Calculated properties

Ba2SrCaSb2O [Immm], free carriers (electrons) by HSE06 + SOC => maximum power factor per unit relaxation time (PF/τ) at 300 K 2.6 ×10¹⁰ W/(m K² s), maximum power factor per unit relaxation time (PF/τ) at 600 K 6.9 ×10¹⁰ W/(m K² s), maximum power factor per unit relaxation time (PF/τ) at 900 K 12 ×10¹⁰ W/(m K² s)
MnAlSi [I4mm], temperature: 600 K by DFT-r2SCAN => cubic-to-harmonic force ratio in percent at classical thermal displacements 16, percent 4-phonon contribution to τ⁻¹ of heat-carrying phonons 11, Wigner coherence term as a percentage of total κL 1
InAsS4 [I-4] by r2SCAN+rVV10 => square root of the per-axis mean-square displacement (MSD) of In at 298 K 0.123 Å, square root of the per-axis mean-square displacement (MSD) of As at 298 K 0.111 Å, square root of the per-axis mean-square displacement (MSD) of S at 298 K 0.135 Å
MgSnO3 (magnesium metastannate) [R3c], free carriers (electrons) by HSE06 + SOC => absolute Seebeck coefficient S(T = 900 K) at doping level N = 1e+18 cm⁻³ -492 uV/K, absolute Seebeck coefficient S(T = 900 K) at doping level N = 1e+19 cm⁻³ -296 uV/K, absolute Seebeck coefficient S(T = 900 K) at doping level N = 1e+20 cm⁻³ -124 uV/K
BaLuCuFeO5 [P4mm] by r2SCAN+U and HSE06 => effective e33 along the optimum direction 2.32 C/m2, largest longitudinal piezoelectric charge coefficient 28.3 pC/N, maximum shear piezoelectric charge constant 23.5 pC/N, magnitude of dh 20.1 pC/N, largest longitudinal piezoelectric voltage constant 125 mV m/N, largest electromechanical coupling k_t² 24.4 %
Cs4K2CuSi2O8 [P42/mnm], at 300 K by DFT-r2SCAN => cubic-to-harmonic force ratio in percent at classical thermal displacements 18, percent 4-phonon contribution to τ⁻¹ of heat-carrying phonons 12, Wigner coherence term as a percentage of total κL 26
Sr4CoTiO8 [Cmmm] by r2SCAN+U => ΔHf -2.83 eV atom⁻¹
AgInTeSe [Cc], free carriers (electrons) by r2SCAN + SOC (remark: The undoped crystal's own electrons and holes change the coefficient by 10 μV/K or more up to 10¹⁸ per cm³ at 900 K, and the second set's often at heavier doping and lower temperature too. Those values hang on the gap, and on giving electrons and holes the same relaxation time. r2SCAN usually makes a gap too narrow. HSE06 gives these bands a gap of 0.81 eV) => absolute Seebeck coefficient S(T = 300 K) at doping level N = 1e+18 cm⁻³ -159 uV/K, absolute Seebeck coefficient S(T = 300 K) at doping level N = 1e+19 cm⁻³ -53 uV/K